| compound | space group | method | remark | ΔH_mix relative to NaLa2TaO6 (P21/c) and NaLa2TaS6 (P21/c) [meV/atom] |
|---|---|---|---|---|
| NaLa2TaS3O3 | No. 7 | MACE-MPA-0+D3(BJ) (machine-learned potential) | doubtful: the cell and its end members may not have kept one structure | 47.47 |